First-principles data

When B on Al's site next to interstitial N in wurtzite AlN (space group P63mc) (charge 0, spin 1/2, about Cs symmetry, nucleus: Al with 5 N at 1.92 to 2.07 Å, 2.07 Å from the atom with the most spin) is calculated with PBEsol on HSE06 geometries, the ²⁷Al quadrupolar coupling constant is 1.86 MHz and the Voronoi spin population of the atom is -0.001 electrons.
When Mg_Al–Zr_Al in alpha-Al2O3 (space group R-3c) (charge +1, spin 1/2, about C1 symmetry, nucleus: Al with 6 O at 1.85 to 1.95 Å, 3.28 Å from the atom with the most spin) is calculated with PBEsol on HSE06 geometries (remark: the sign means little, as η is near 1), the ²⁷Al quadrupolar coupling constant is 1.71 MHz.